First-principles data

- monoclinic Mg2HfTiN4 (space group P2/m, monoclinic): r2SCAN meta-GGA b-axis electron effective mass 0.35 mₑ, effective mass of electrons at an angle of 7° to [101] 0.43 mₑ, effective mass of electrons at an angle of 7° to [10−1] 1.0 mₑ
- monoclinic BaCaGeSe4 (space group P21/m, monoclinic): r2SCAN+rVV10 b-axis electron effective mass 0.47 mₑ, effective mass of electrons at an angle of 4° to [101] 0.80 mₑ, effective mass of electrons at an angle of 18° to [10−1] 2.8 mₑ
- triclinic Ba6Co5O15 (space group P1, triclinic): r2SCAN+U effective mass of electrons at an angle of 3° to [110] 45 mₑ
- Cs3Rb2KH6 (space group C2/m): r2SCAN+rVV10 effective mass of electrons at an angle of 18° to [10−1] 0.66 mₑ, electron effective mass perpendicular to that direction 0.46 mₑ
- hexagonal SbCl5 (space group P63/mmc, hexagonal): r2SCAN+rVV10 in-plane (ab) electron effective mass 0.48 mₑ, me* along c 0.43 mₑ
- tetragonal Ba2UPuO6 (space group I4/m, tetragonal): r2SCAN+U in-plane (ab) electron effective mass 1.8 mₑ, me* along c 2.2 mₑ
- trigonal Co4Nb2O9 (space group P-3c1, trigonal): r2SCAN+U in-plane (ab) electron effective mass 5.0 mₑ, me* along c 6.0 mₑ
- Cs3YF6 (space group P21/c): r2SCAN meta-GGA electron mass 17° off the ab-plane normal 0.48 mₑ, electron effective mass perpendicular to that direction 0.51 mₑ